First-principles data

At the HSE06 level, CdIn2SnAs4 in I-4 shows a computed band-gap energy of 0.26 eV.
According to r2SCANh, ZnGaAlSiAs4 in I-4 has a V/N of 22.0 Å3/atom.
At the r²SCAN level, PaRuGe in Pnma shows a bulk modulus of 149 GPa.
At the r²SCAN level, LaBiS3 in P21/c shows a crystal density of 5.35 g/cm³, an energy relative to competing phases of 79 meV/atom and a cohesive energy per atom of 4.42 eV atom⁻¹.
According to r²SCAN, the (10-1) surface plane of Sc4Zr3O12 (scandium zirconate) in No. 2 has a surface energy of 1.16 J m-2.
According to r2SCAN+U+rVV10, WSCl2 in No. 12 has a formation enthalpy of -0.77 eV atom⁻¹.
According to r²SCAN, LaHTe in No. 187 has a bulk modulus of 64 GPa.
At the G0W0 with the Wannier-Mott model (from r2SCAN) level, KLiSn2Te3 in No. 186 (remark: with the binding by the Wannier-Mott model) shows a computed optical band gap (G0W0-BSE) of 1.62 eV and a lowest zero-momentum exciton energy EX (G0W0/BSE) of 1.65 eV.
According to phonons alone in PBEsol, with the spins held in order, at 300 K, Ni8Pd in No. 139 has a phonon-limited electrical resistivity at room temperature of 2.09 μΩ·cm and a phonon-limited electron mean free path at room temperature of 63.1 nm.
At the GGA-PBEsol level, HfNb6Mo5 in P4/mmm shows a V/N of 16.8 Å3/atom.
At the r2SCAN+U level, FeSn2SbO8 in P2 shows a modulus of elasticity in shear of 94 GPa and an elastic modulus (E) of 244 GPa.
According to phonons alone in PBEsol, at 300 K, Ni2GaAl2 in No. 164 has an electron mean free path at room temperature of 26.0 nm.
According to TASK, HgGa2Si4Se2 in P63/mmc has a computed band-gap energy of 1.71 eV.
At the r²SCAN level, Ti4B2N3 in No. 164 shows a modulus of elasticity in shear of 211 GPa and an elastic modulus (E) of 506 GPa.
According to r²SCAN, BaEuF4 in No. 166 (remark: the magnetic order is undecided) has a highest magnetic moment on any atom of 6.78 Bohr magnetons, a Js of 0.75 T and a min(E_non-FM) − EFM of 0.0 meV per magnetic atom.
According to r2SCAN+U, Th2NpO6 in No. 164 has a modulus of elasticity in shear of 84 GPa and an elastic modulus (E) of 222 GPa.